Relaxed structures from a DFT study of the aqueous cleavage of the Si-O bond of Si(OSiH3)(OH)2-OH (a cluster model of SiO2) by water; 3 further explicit waters

They can include metastable forms and fragments. Learned potentials proposed many of the starting structures.

The reactants' complex (14 H, 8 O and 2 Si atoms, singlet), relaxed in B3LYP-D4 in a continuum of water:
24
pbc="F F F"
O -1.549 0.572 0.054
Si -0.14 0.957 0.831
O 0.883 1.733 -0.164
O -0.45 1.973 2.059
Si -0.899 2.185 3.627
O 0.431 -0.434 1.44
O 2.05 -1.967 -0.014
O 1.3 0.753 -2.607
O 0.591 -1.868 -2.321
O -1.897 -1.824 -1.275
H -2.036 1.279 -0.396
H 1.031 1.373 -1.084
H -0.66 3.602 3.983
H -2.338 1.864 3.787
H -0.097 1.303 4.509
H 1.051 -1.001 0.899
H 1.607 -1.993 -0.898
H 2.903 -1.534 -0.17
H 0.729 1.176 -3.266
H 1.025 -0.197 -2.596
H 0.67 -2.514 -3.04
H -0.345 -1.928 -1.989
H -2.034 -2.521 -0.615
H -1.827 -0.989 -0.755

The products' complex (14 H, 8 O and 2 Si atoms, singlet), relaxed in B3LYP-D4 in a continuum of water:
24
pbc="F F F"
O -0.774 -1.406 0.431
Si 0.743 -1.023 -0.01
O 0.864 -0.34 -1.476
O 1.614 -2.394 -0.011
Si 1.632 -4.039 -0.013
O -2.486 0.531 1.077
O -1.057 1.268 -2.369
O 1.429 0.045 1.05
O 1.176 2.784 0.795
O -1.372 2.735 -0.09
H -1.413 -0.681 0.683
H 0.133 0.252 -1.811
H 0.646 -4.561 0.964
H 2.994 -4.48 0.363
H 1.299 -4.545 -1.367
H -2.541 0.662 2.036
H -1.88 0.784 -2.539
H -1.256 1.853 -1.596
H 1.452 -0.191 1.99
H 1.337 1.815 0.875
H 1.806 3.09 0.125
H -0.438 2.847 0.234
H -2.128 1.381 0.719
H -1.782 3.612 -0.061

An intermediate (14 H, 8 O and 2 Si atoms, singlet), relaxed in B3LYP-D4 in a continuum of water:
24
pbc="F F F"
O -0.385 -1.412 -0.814
Si -0.588 -0.801 0.731
O -1.666 -1.561 1.742
O 0.836 -1.459 1.378
Si 2.135 -0.977 2.243
O -0.156 0.79 1.005
O 0.408 0.575 -2.678
O -2.3 -0.008 -0.013
O -2.025 1.605 -2.062
O 1.808 1.889 -0.656
H 0.382 -2.004 -0.865
H -1.234 -2.157 2.371
H 3.001 -0.059 1.457
H 1.734 -0.285 3.495
H 2.925 -2.182 2.598
H -0.849 1.46 0.916
H 0.157 -0.206 -2.139
H 1.001 1.079 -2.073
H -2.653 1.456 -2.785
H -2.994 -0.662 -0.189
H -2.237 0.585 -0.831
H -1.142 1.312 -2.412
H 2.664 1.498 -0.423
H 1.18 1.523 0.006

An intermediate (14 H, 8 O and 2 Si atoms, singlet), relaxed in B3LYP-D4 in a continuum of water:
24
pbc="F F F"
O -0.283 -1.374 -0.856
Si -0.692 -0.765 0.699
O -1.651 -1.71 1.712
O 0.78 -1.463 1.359
Si 2.046 -0.939 2.233
O -0.119 0.792 1.08
O 0.208 0.547 -2.507
O -2.151 -0.021 0.029
O -2.006 1.674 -1.999
O 1.672 1.772 -0.781
H 0.514 -1.925 -0.813
H -1.12 -2.306 2.259
H 2.898 0.026 1.484
H 1.633 -0.286 3.506
H 2.893 -2.111 2.579
H -0.791 1.48 0.961
H 0.022 -0.29 -1.942
H 0.876 1.074 -1.933
H -2.727 1.502 -2.624
H -2.868 -0.652 -0.122
H -2.157 1.051 -1.223
H -0.685 1.071 -2.441
H 2.562 1.405 -0.656
H 1.145 1.447 -0.009

An intermediate (14 H, 8 O and 2 Si atoms, singlet), relaxed in B3LYP-D4 in a continuum of water:
24
pbc="F F F"
O -0.667 -1.776 1.014
Si 0.13 -1.012 -0.235
O -0.257 -1.337 -1.825
O 1.488 -2.053 -0.16
Si 1.912 -3.398 0.662
O -1.424 0.175 -0.348
O -1.757 1.959 1.613
O 1.011 0.383 0.095
O 0.252 2.985 0.025
O -1.161 2.104 -2.178
H -1.572 -1.493 1.203
H 0.357 -1.966 -2.231
H 0.955 -4.513 0.437
H 2.002 -3.151 2.126
H 3.25 -3.827 0.181
H -1.582 0.753 0.453
H -1.439 1.691 2.49
H -1.04 2.521 1.24
H 1.95 0.199 0.242
H 0.654 2.079 0.055
H 0.979 3.612 0.148
H -0.671 2.655 -1.525
H -1.392 0.817 -1.115
H -1.978 2.592 -2.366
